crystal, space group, system, theory, remark, result
"pseudomorphic Pd on bare WC(0001), ending in W", -, -, r²SCAN+rVV10, this method missed its lab check on wetting; this method wrongly makes the bulk metal magnetic, "energy change per atom on transferring metal from its unstrained bulk to monolayer 1 (negative when it wets) -0.86 eV; incremental formation energy per atom of layer 2 vs. unstrained bulk metal -0.08 eV; incremental formation energy per atom of layer 3 vs. unstrained bulk metal 0.22 eV; γ(1 ML/substrate) − γ(bare substrate), with μ_metal = E_bulk -1.89 J/m^2"
gaseous GaMe(NMe2), -, name: (dimethylamido)(methyl)gallium, r²SCAN-D4//ωB97X-D3(BJ), not checked against measurements, first vertical ionization energy 7.38 eV; adiabatic ionization energy 6.20 eV; VEA 0.71 eV; electron affinity E(optimized neutral) − E(optimized anion) 1.18 eV; VDE (anion) 1.48 eV
"antipolar orthorhombic (Pbca) Hf₀.₅Zr₀.₅O₂ doped with 12.5 cat.% Y, charge-compensated by oxygen vacancies on 3.12% of the O sites", -, "stress-free, one quasi-random Hf14Zr14Y4O62 cell", LDA, -, shortest lattice parameter of the pseudocubic cell 5.029 Å; intermediate edge length of the pseudocubic cell 5.078 Å; longest edge of the pseudocubic cell 5.183 Å
pristine Pt(111), -, "one impact of a neutral 6.8 eV Xe atom, incident at 45° from the normal, on a line that passes 1.71 Å from Pt at the top and 0.47 Å from Pt at the top, slab at 0 K", r²SCAN molecular dynamics, "not checked against measurements; one trajectory, not a mean", reflected Xe kinetic energy 4.43 eV; final-to-initial energy ratio of scattered Xe 65.2 %; angle of emergence of the backscattered Xe from the normal 55 degrees; angle between the incoming and outgoing velocity vectors of the reflected xenon 80 degrees
amorphous HfO2 with 6.7 OH per nm², -, "reaction [C6H6N]* + Hf(MeCp)2Me(OMe) → Me* + [C6H6N]Hf(MeCp)2(OMe) (Hf(MeCp)2Me(OMe) = methoxo(methyl)bis(methylcyclopentadienyl)hafnium) at a full inhibitor layer of aniline (bound by aniline + OH* → C6H6N* + H2O; 4.2 per nm²), less one molecule per cell,, 1.19 nm² cell, gas at 10 Pa", transition-state theory on ωB97M-V//r²SCAN+rVV10, not checked against measurements; one patch of a glass that a learned potential made; with estimated vibrations, decadic logarithm of the rate coefficient in s⁻¹ for reaction out of the adsorbed state at 250 °C -10.4
wurtzite cadmium(II) selenide, -, interstitial Ta atom, r²SCAN+rVV10, this charge state isn't settled, nearest-neighbor Ta-Se distance (charge state +4) 2.42 Å; nearest-neighbor Ta-Se distance (charge state +3) 2.72 Å; nearest-neighbor Ta-Se distance (charge state +2) 2.82 Å
HF₂⁻ attack on the phosphosilicate glass (PSG) model cluster SiF₃-OPO(OH)₂ in water with rupture of the Si–O bond, -, "3 further explicit waters, etchant at 1 mol/L, associative path", PBE0-D3(BJ)/SMD//B3LYP-D4, this method missed its lab check, ΔGPC relative to isolated reactants (T = 25 °C) -96.3 kJ/mol
carbon (C), "Fd3̄m, No. 227", interstitial Pd atom, r²SCAN, this charge state isn't settled, QTAIM charge of the Pd atom with the defect in the +2 charge state 0.63 e; QTAIM charge of the Pd atom with the defect in the +1 charge state 0.59 e; QTAIM charge of the Pd atom with the defect in the -2 charge state 0.52 e
Cr on Mo's site beside a vacancy of Te in free-standing monolayer 2H-MoTe2, -, -, HSE, a hybrid suits the metal reservoir poorly; not checked against measurements, "formation energy when neutral (from bcc Cr, bcc Mo and solid Te) 2.74 eV"
the reaction Ta((CH3)3CN)(NH3)* → Ta(NH3)* + (CH3)3CN* on N-terminated ε-TaN(10-11), -, -, rev-vdW-DF2, this method missed its lab check; the saddle has no imaginary mode on a rigid slab, activation energy from the adsorbed reactant 0.93 eV
Ca₂Ag₇, "Cmcm, No. 63", "r2SCAN structure, axes b < a < c", r²SCAN with spin–orbit coupling + Boltzmann transport with a constant mean free path, the same calculation in r2SCAN missed its lab check, "single-band carrier concentration at 295 K from the absolute value of the mean RH 1.66 ×10²² cm⁻³; μ_Hall/ℓ (T = 295 K, MFP ℓ in nm) 2.24 cm²/(V s)"
the reaction NH3* → NH2* + H* on Mo(110) precovered with 12.5 NH per nm², -, 1.12 nm² cell, rev-vdW-DF2, -, "stretched N-H bond length in the TS geometry (bond breaking) 1.52 Å; TS imaginary mode frequency with a frozen slab (absolute value) 1193 cm⁻¹; q_ads(TS), net Bader charge -0.52 e; zero-point energy contribution to the forward activation barrier -0.23 eV"
rutile germanium(IV) oxide, -, interstitial B atom, HSE, a lower state may be missing; the host's gap may be too narrow; this method missed its lab check, transition level ε(+/3+) measured from the VBM 3.33 eV; transition level ε(+/3+) measured down from the CBM 0.48 eV
OCHNCO on the (111) surface of copper, -, -, rev-vdW-DF2, -, closest C(ads)–Cu(surf) contact 1.98 Å; closest N(ads)–Cu(surf) contact 2.08 Å; closest O(ads)–Cu(surf) contact 2.11 Å; largest O-C bond length inside the adsorbate 1.25 Å; largest C-N bond length inside the adsorbate 1.42 Å; length of the C–H bond in the adsorbed state 1.10 Å
"In-Ga-Zn oxide (amorphous, 2:2:1 metal atomic ratio)", -, "O atom (bonded to 2 In and 1 Ga at 1.80 to 2.12 Å) (the higher in coupling of 2 such), defect-free, quenched sample 2", r²SCAN, such values missed their lab check; a learned potential made the glass, ¹⁷O quadrupole coupling constant (C_Q) 4.32 MHz; quadrupolar asymmetry parameter ηQ 0.70
indium monoantimonide-I, -, interstitial As atom, HSE, -, nearest-neighbor As-Sb distance (charge state +1) 2.73 Å
bare Ru(0001), -, "band of the rock of CH3 bonded to N (mixed with the antisymmetric N-C stretch of CH3 bonded to N; the 2nd highest in wavenumber of 4 such; 13 modes per cell) at the reacting site after the step Hf(NMe2)4 → Hf(NMe2)3* + NMe2*, 1.0 nm² cell", rev-vdW-DF2, such values missed their lab check in r2SCAN+rVV10; the product may have lower forms, mean harmonic wavenumber weighted by IR intensity 1057 cm⁻¹
α-germanium(II) selenide, "Pnma, No. 62", Cl dopant on a Se site, DD-RSH-CAM, a charge may not be stable; this method missed its lab check, transition level ε(-/+) measured from the VBM 1.20 eV; transition level ε(-/+) measured down from the CBM 0.09 eV
"In-Ga-Zn oxide (amorphous, 1:1:4 metal atomic ratio)", -, "Zn atom (bonded to 4 O at 1.94 to 2.09 Å) (the lower in coupling of 2 such), defect-free, quenched sample 3", r²SCAN with semicore states, such values missed their lab check; a learned potential made the glass, zinc-67 quadrupolar coupling C_Q 18.6 MHz
gaseous AgCl(N2), -, -, PBE0-D3(BJ), -, "dipole moment 6.24 D; ε_HOMO -7.53 eV; computed E_gap (HOMO-LUMO) 5.13 eV; ZPE 21.7 kJ/mol; molar entropy under standard conditions of pressure, 298 K 310 J/(mol K); harmonic vibrational frequency of the most intense IR band 2463 cm⁻¹"
"In-Ga-Zn oxide (amorphous, 3:1:2 metal atomic ratio)", -, "O atom (bonded to 1 In, 2 Ga and 1 Zn; 2.94 Å from the defect) at an O vacancy holding one H (charge -1; as H on metal; the missing O was bonded to 2 In, 1 Ga and 1 Zn; nearest metals Zn at 1.9 Å, Ga at 2.0 Å, In at 2.1 Å, In at 2.4 Å and Ga at 3.4 Å)", r²SCAN, "not checked against measurements; a learned potential made the glass; it may ionize in a larger cell; metals trap two of the electrons, and in HSE06 such forms are almost never as stable as charge +1; without the cell's charged background, about 0.2 eV higher per unit of positive charge; with the core hole its sign may differ", "O 1s XPS binding energy shift (initial-state approximation) referenced to the mean of all O sites in the defect-free film 1.02 eV; O 1s binding energy shift in the initial-state approximation, relative to the same atom without the defect -0.03 eV"
one Ir atom on free-standing monolayer 1H-WS2 with two neighbouring S vacancies in the upper face, -, -, RPBE on r²SCAN+rVV10 geometries, "not checked against measurements; the highest hop lies on one face, not in the crossing", "energy barrier for penetration through the sheet from above, measured from the landing site 3.60 eV; out-of-plane diffusion barrier across the sheet from the bottom side, from the landing site 1.25 eV"
"Mo₂N(001) slab (β phase, Mo/N termination) with Mo(NH₂)(CO)₅ adsorbed", -, -, r²SCAN+rVV10//rev-vdW-DF2, the same calculation in rev-vdW-DF2 missed its lab check, "reaction energy of formation from solid molybdenum and the gases CH₄, H₂O, NH₃ and H₂ 6.75 eV"
amorphous InGaZnO4 of low density (5.24 g/cm³), -, "O atom (of a hydroxyl; neighbours Zn at 2.01 Å (which has 4 O), In at 2.26 Å (6 O), In at 2.29 Å (3 O); H at 0.972 Å; 0.97 Å from the defect) at interstitial H (charge -1; as a hydroxyl; nearest metals Zn at 2.4 Å, Ga at 2.6 Å, In at 2.6 Å, In at 2.7 Å and Ga at 2.9 Å)", r²SCAN, "not checked against measurements; a learned potential made the glass; metals trap two of the electrons, and in HSE06 such forms are almost never as stable as charge +1; without the cell's charged background, about 0.2 eV higher per unit of positive charge; with the core hole its sign may differ", "O 1s XPS binding energy shift (initial-state approximation) referenced to the mean of all O sites in the defect-free film 0.84 eV; O 1s binding energy shift in the initial-state approximation, relative to the same atom without the defect 1.85 eV"
"TaCl₅(ads) on a-SiO₂, Si-CH₃ site density 4.1 /nm²", -, "coverage 0.69 per nm², intact", r²SCAN+rVV10, "one small patch, and a learned potential made the glass", shortest bond length between an Ta atom of the adsorbate and an O atom of the surface 2.50 Å; largest Δd(Ta-Cl) on adsorption 0.051 Å
surface reaction AlCl(ads) + H(ads) → Al(ads) + HCl(ads) on Al-terminated RuAl(100), -, -, r²SCAN+rVV10//rev-vdW-DF2, "the same calculation in rev-vdW-DF2 missed its lab check; the path may rise further; only an estimate, as no saddle converged; the top lies below the separated reactants or products", transition-state energy relative to the separately adsorbed reactants 1.07 eV
niobium- and nitrogen-doped tetragonal HfO₂ (space group P42/nmc) with Nb on 3.12% of the cation sites and N on 1.56% of the anion sites, -, "stress-free, one quasi-random Hf31NbO63N cell", HSE, "not checked against measurements; the tetragonal cell is distorted, and is tetragonal only on average", shortest lattice parameter of the pseudocubic cell 5.068 Å; intermediate edge length of the pseudocubic cell 5.089 Å; longest edge of the pseudocubic cell 5.207 Å
bond-scission step SiClN(C(CH₃)(NCH(CH₃)₂))(CH(CH₃)₂)(ad) → Cl(ad) + SiN(C(CH₃)(NCH(CH₃)₂))(CH(CH₃)₂)(ad) on the Si-terminated (111) facet of CoSi₂, -, -, rev-vdW-DF2, not checked against measurements, "reaction energy relative to isolated adsorbed species, without coadsorbate interactions -0.17 eV"
"Pd–Sb pair (neutral atoms, isolated)", -, "lowest electronic state found, head-on collision, by centre-of-mass energy", scalar-relativistic LDA, not checked against measurements, minimum interatomic separation R_min in a collision at 1000 eV 0.714 Å; minimum interatomic separation R_min in a collision at 3000 eV 0.516 Å
amorphous indium zinc oxide with an atomic In:Zn ratio of 1:1, -, "Zn atom (bonded to 4 O at 1.88 to 2.02 Å), defect-free, quenched sample 3", LAK on r²SCAN geometries, "such values missed their lab check; a learned potential made the glass; the sign means little, as η is near 1", zinc-67 quadrupolar coupling C_Q 16.1 MHz
zinc blende gallium monoarsenide, -, "missing As atom, in its lowest form at each charge", r²SCAN, -, "lowest eigenvalue of the elastic dipole tensor in charge state +1, with the Fermi level at the VBM (positive for lattice expansion) -9.6 eV; P2 (principal elastic dipole components ordered P1 ≤ P2 ≤ P3, positive = expansive), q = +1, EF = E_VBM -0.9 eV; highest principal component of the elastic dipole tensor, P_max (charge state +1, Fermi level at the valence band maximum, positive for expansion of the host) 0.6 eV"
monoclinic gallium sesquioxide, -, "N dopant on an O site complexed with a Sn dopant on a Ga site, charge 0, on the O site with 4 Ga at 1.87 to 2.07 Å and the Ga site with 6 O at 1.94 to 2.07 Å, atom: Sn with 5 O at 2.04 to 2.14 Å and 1 N at 2.06 Å, part of the defect", r²SCAN ΔSCF, "such values missed their lab check, which had only other elements", "Sn 3d BE shift referenced to the tin-on-gallium defect with charge +1 -0.84 eV; initial-state term of ΔEB(Sn 3d) (reference: Sn on the Ga site, defect charge +1) -0.76 eV; final-state contribution to the Sn 3d core-level shift relative to Sn on the Ga site in charge state +1 -0.08 eV"